1. carbon-bridged OSG (SiCOH) with bridging CH2:O = 1:3 (model Si32C16O48H32), one triplet O2 molecule, diffusion bottleneck in a single cell, Si7O7 ring, centred 2.43 Å from the closest atom of the pristine glass, closest O···O contact 2.67 Å: rev-vdW-DF2 on r2SCAN+rVV10 geometries (remark: not checked against measurements; the glass is a bond-switching model; the search can miss sites where the gas takes an electron or reacts) activation energy for permeation, from the gas phase to the top of the easiest path through the glass 0.35 eV, migration barrier from the lowest-energy site to the highest saddle point on the most favorable path through the glass 0.54 eV
2. the reaction Ta(N(CH3)2)* → Ta* + N(CH3)2* on Si-terminated TaSi2(10-12): harmonic transition-state theory on RPBE//rev-vdW-DF2 (remark: the surface itself rearranges) log10 of the forward rate coefficient in s⁻¹ at 200 °C -3.6, log10 of the forward rate coefficient in s⁻¹ at 300 °C -1.0, log10 of the forward rate coefficient in s⁻¹ at 400 °C 0.9, log10(k_rev/s⁻¹) at 300 °C, per site at unit coverages 10.7
3. perovskite-structured NaTaO3, coherent (001) layer, biaxial misfit strain u_m = -2%, Pnma phase, pseudo-cubic axes ordered a ≤ b: DFT (PBEsol) (remark: the same calculation in PBEsol on the r2SCAN+rVV10 structure missed its lab check) electronic dielectric constant along a 5.27, b-axis optical permittivity 5.27, high-frequency dielectric constant along c 5.31
4. polar o-HfO2 with 6.25% of the cations replaced by Sn, σ = 0, single SQS configuration, Hf30Sn2O64: DFT-LDA ε_r^S (static, mean) 21.0, static dielectric constant for E ∥ a (long axis), clamped cell 18.7, clamped static relative permittivity along b 23.0, low-frequency dielectric constant along [001], the polar axis, at constant strain 21.2
5. clean W(110) surface, surface W atom (bonded to 10 W, and to O of the adsorbate; level with the adsorbate-free surface's top heavy atom; one of 4 alike) beside reacted H2O2 (split into 2 × OH (on W)), surface coverage 0.88 nm⁻²: r2SCAN ΔSCF on r2SCAN+rVV10 geometries (remark: its lab check passed, but had no case like this; other products may be lower) W 4f7/2 core-electron binding energy (CEBE) from E_F on a scale anchored to one measured line 31.27 eV, XPS chemical shift of W 4f7/2 from the substrate component -0.12 eV, W 4f7/2 CLS in the initial-state approximation, relative to the substrate peak 0.05 eV, final-state contribution to the W 4f7/2 core-level shift relative to the substrate peak -0.17 eV
6. gas-phase dissociative ionization e⁻ + nPrOH → C2H5⁺ + CH2OH + 2 e⁻, parent molecule: 1-propanol: CCSD(T)//ωB97X-D3(BJ) thermodynamic threshold (T = 0 K) 11.72 eV
7. gaseous Mo(C2Me2)(CO)4, name: (2-butyne)tetracarbonylmolybdenum: ωB97M-V//ωB97X-D3(BJ) contribution of carbon 2p atomic orbitals to the molecular orbital holding the excess electron in the relaxed anion 37 %, contribution of molybdenum 4d atomic orbitals to the molecular orbital holding the excess electron in the relaxed anion 35 %, contribution of oxygen 2p atomic orbitals to the molecular orbital holding the excess electron in the relaxed anion 15 %, contribution of carbon 2s atomic orbitals to the molecular orbital holding the excess electron in the relaxed anion 5 %, share of the attached electron's orbital in the relaxed anion not accounted for by the isolated atoms' occupied shells 5 %, √⟨r²⟩ of the excess-electron orbital at the anion's equilibrium structure 2.2 angstrom
8. C substituting for one Si atom at a depth of 1.9 Å in Si-terminated PtSi(011), cell edges b₀ < a₀ < c₀, C sits off the site in the optimized structure: rev-vdW-DF2 height h of C above the top atoms of the bare surface -0.62 angstrom, off-centre displacement of the carbon atom 1.26 angstrom, shortest C–Si distance 1.87 angstrom, shortest C–Pt distance 2.12 angstrom, partial charge on C from Bader analysis -0.93 e, greatest distance moved by a host atom 0.41 angstrom
9. aqueous [RuF2(OH)3(H2O)]²⁻ ion, oct., spin mult. 2: ωB97M-V/SMD//B3LYP-D4 with no outer waters ruthenium–fluorine Wiberg bond order (WBO) 0.33, WBI_min(Ru–OH) 0.47, maximum Ru–OH Wiberg bond index 0.56, Wiberg bond order between Ru and coordinated water 0.22
10. 4 ML MoS2 with layer sequence (AbA)(BcB)(CaC)(AbA), site order bottom to top, uppercase = anion, E_ext = D/ε0 along +z (up), fixed ions, ΔV = V_vac(top) − V_vac(bottom), bare E_ext drop excluded: rev-vdW-DF2 (remark: not checked against measurements) potential step at an applied field of -2 V/nm -4378.5 mV, potential step at an applied field of -1 V/nm -2283.7 mV, potential step at an applied field of -0.4 V/nm -1027.1 mV, potential step at an applied field of 0 V/nm -189.2 mV, potential step at an applied field of 0.4 V/nm 648.6 mV, potential step at an applied field of 1 V/nm 1905.2 mV
11. the gas-phase dissociative ionization e⁻ + SiMe(OH) → SiMe⁺ + OH + 2 e⁻: PBE0-D3(BJ)//ωB97X-D3(BJ) (remark: not checked against measurements) thermodynamic threshold (T = 0 K) 12.15 eV
12. layer of O adatoms on the Si-terminated TiSi(210) surface (b < c < a setting), periodic surface cell of 0.97 square nanometres: optB88-vdW//rev-vdW-DF2 (remark: not checked against measurements; the surface itself rearranges; at best metastable in rev-vdW-DF2; lies above a mixture of thinner and denser layers in rev-vdW-DF2; may be far too high, as forms that rebuild the surface were set aside) average formation energy per adsorbate at a coverage of 17.4 nm⁻², relative to gas-phase O2 -3.82 eV
13. reaction AlH(Me-amd)* → Al(Me-amd)* + H* on Al/Ir-terminated IrAl(110), Me-amd: N,N'-dimethylacetamidinate: harmonic transition-state theory on optB88-vdW//rev-vdW-DF2 (remark: the same calculation in rev-vdW-DF2 missed its lab check on barriers) log10(k_rev/s⁻¹) at 300 °C, per site at unit coverages 11.1
14. wurtzite-structure AlN with 25% of its cation sites occupied by Yb, zero pressure, one Al36Yb12N48 SQS, single-domain state: HSE06 hybrid DFT (remark: not checked against measurements) elastic constant C11 301 GPa, elastic constant C12 137 GPa, elastic constant C13 123 GPa, elastic constant C33 258 GPa, elastic constant C44 95 GPa
15. α-Ga2O3 [R-3c], P on O's site, charge -1: r2SCAN meta-GGA distance of the phosphorus atom from its nominal lattice position 0.05 angstrom
16. M-phase (P21/c) Hf0.5Zr0.5O2 (011) film with 5 layers of metal ions and vacuum on both sides, Hf planes alternating with Zr planes, no capping or adsorbates: HSE06 on r2SCAN+rVV10 geometries (remark: not checked against measurements; the k-mesh can miss a band edge) EA (bulk band edge, higher-vacuum-level surface) 2.07 eV, electron affinity from the bulk CBM at the surface with the lower vacuum level 1.66 eV
17. the gas-phase ion-pair formation e⁻ + SnCl2I2 → SnCl2I⁺ + I⁻ + e⁻: B2GP-PLYP-D3(BJ)//ωB97X-D3(BJ) (remark: not checked against measurements) thermodynamic threshold (T = 0 K) 7.74 eV
18. gas-phase dissociation Si(OtBu)⁻ → Si⁻ + OtBu: ωB97M-V//ωB97X-D3(BJ) (remark: not checked against measurements) E_diss at 0 K 3.66 eV
19. H-terminated InN(0001), reaction GaCH3(g) + H* → GaH(CH3)* (insertion in a surface bond) at a surface In atom, 75% H coverage of the top-layer atoms, lateral cell area 1.30 nm²: HSE06-D3(BJ)//r2SCAN+rVV10 (remark: not checked against measurements) binding energy before reaction (negative if bound) -2.56 eV, reaction energy ΔE, separated reactants → product -2.03 eV
20. amorphous Ga-Zn oxide (Ga:Zn = 1:2), Ga atom (neighbours O at 1.83, 1.85, 1.87 and 1.87 Å; nearest metal Zn at 2.82 Å; 4.46 Å from the defect) at an O vacancy (charge +1; the missing O was bonded to 1 Ga and 3 Zn; nearest metals Ga at 1.6 Å, Zn at 2.0 Å, Zn at 2.2 Å, Zn at 2.3 Å and Zn at 3.2 Å): r2SCAN meta-GGA (remark: not checked against measurements; a learned potential made the glass; this method's Ga and In couplings were 30 to 70% too small in two measured radicals; the isotropic part lacks core polarization; this form is never the stable one in HSE06) Ga-69 isotropic HFCC 79.8 MHz, smallest-magnitude principal value of the ⁶⁹Ga hyperfine tensor 76.7 MHz, intermediate-magnitude principal component of the gallium-69 hyperfine interaction 76.9 MHz, ⁶⁹Ga hyperfine principal value (largest in magnitude) 85.8 MHz
21. AlCpI2 adsorbed on Al/Ni-terminated NiAl(110): detailed balance with unit sticking on rev-vdW-DF2 (remark: this method missed its lab check on binding energies; some starts fell apart, so it may be short-lived) log10 k_des (s⁻¹) at 200 °C -2.6, log10 k_des (s⁻¹) at 300 °C 0.8, log10 k_des (s⁻¹) at 400 °C 3.2
22. clean (001) surface of C54-type TiSi2, trimethoxy(propyl)silane adsorbed, 1.57 nm² periodic slab model: optB88-vdW//r2SCAN+rVV10 (remark: not checked against measurements; a lower, reacted state exists; includes a rearrangement of the surface; the slab has a lower form) molecular adsorption energy (negative if bound) -2.20 eV
23. alpha-quartz silica [P3221], As–B defect pair (As_Si–B_Si), charge +1, spin 1/2, about C1 symmetry, nucleus: As with 4 O at 1.66 to 1.68 Å, part of the defect, 3.92 Å from the atom with the most spin: HSE06 hybrid DFT (remark: HSE06, which gave the structure, may spread the hole too far; the isotropic part lacks core polarization; in a test radical the isotropic part was over 25% off the all-electron value) ⁷⁵As isotropic hyperfine coupling constant a_iso -7.99 MHz, b(⁷⁵As) (anisotropic hf term, A∥ = a + 2b) -0.07 MHz
24. gaseous AsFBr2, name: dibromofluoroarsine: binary-encounter-Bethe (BEB) theory on Hartree-Fock orbitals with an ωB97M-V threshold (remark: not checked against measurements) total cross section for ionization by electron impact at 100 eV 11.0 Å², total cross section for ionization by electron impact at 200 eV 8.55 Å², total cross section for ionization by electron impact at 500 eV 4.95 Å², total cross section for ionization by electron impact at 1000 eV 2.98 Å²
25. NH3 on clean Ag(111), 0.87 intact molecules per nm²: r2SCAN+rVV10 (remark: this method missed its lab check) E_ad (negative values indicate attraction to the surface) -0.59 eV
26. thermal ALD of Mo on Mo(110) from MoF5, then H2, doses: 10 Pa for 2 s then 100 Pa for 10 s, with 5 s purges: a mean-field microkinetic model on optB88-vdW//rev-vdW-DF2 (worse than guessing on published processes) (remark: this model missed its lab check; no growth of Mo; that may be false, as this functional puts deposition too far uphill; a gap in growth may be false, as a full layer can jam in the model) net number of Mo atoms deposited per unit area per cycle at 200 °C 0.00 atoms/nm²
27. dissociative attachment process e + AlHI → I + AlH⁻ in the gas phase: ωB97M-V//ωB97X-D3(BJ) (remark: not checked against measurements) thermodynamic threshold (T = 0 K) 1.94 eV
28. hydroxylated monoclinic HfO2(001), with 7.6 bridging OH per nm², band of the umbrella of CH3 bonded to Si (3 modes per cell) at the reacting site after the step O-H* + SiMe3(NMe2) → O-SiMe3* + HNMe2, 1.1 nm² cell: DFT (PBEsol) (remark: such values missed their lab check in r2SCAN+rVV10; the product may have lower forms) intensity-weighted average harmonic wavenumber 1199 cm^-1
29. zinc-blende Si0.5Ge0.5, vacancy–H defect pair (V_Si–H_i), an ordered alloy, charge -1, spin 1, about C3v symmetry, nucleus: Ge with 4 Si at 2.40 to 2.42 Å, 4.09 Å from the atom with the most spin, mean of 6 alike: DD-PBE0 on HSE06 geometries Voronoi atomic spin population ρ 0.031 electrons
30. SiI3N(CH3)2(ads) → SiI2N(CH3)2(ads) + I(ads) on Si-terminated tetragonal MoSi2(112): harmonic transition-state theory on optB88-vdW//rev-vdW-DF2 (remark: the same calculation in rev-vdW-DF2 missed its lab check on barriers) log10 of the forward rate coefficient in s⁻¹ at 200 °C 11.0, log10 of the forward rate coefficient in s⁻¹ at 300 °C 11.3, log10 of the forward rate coefficient in s⁻¹ at 400 °C 11.5, log10(k_rev/s⁻¹) at 300 °C, per site at unit coverages -2.5, reactive sticking coefficient at 300 °C (log10) 0.0
31. low-density amorphous InGaZnO4 (5.53 g/cm³), Zn atom (bonded to 4 O; 2.56 Å from the defect) at interstitial H (charge +1; as a hydroxyl; nearest metals Ga at 2.3 Å, Zn at 2.6 Å, Zn at 2.7 Å, Ga at 2.9 Å and In at 3.1 Å): r2SCAN meta-GGA (remark: such values missed their lab check; a learned potential made the glass) C_Q (e²qQ/h) of ⁶⁷Zn 27.1 MHz, electric-field-gradient (EFG) asymmetry η 0.31
32. monolayer NbOCl2 (NbOI2 type), at +2% strain along the halogen-bridged axis with the other axis held, relaxed from a polar start: r2SCAN+rVV10 (remark: not checked against measurements) 2D stress along the metal-oxygen chain axis (positive if tensile) 0.11 N/m, 2D stress along the halogen-bridged axis (positive if tensile) 1.42 N/m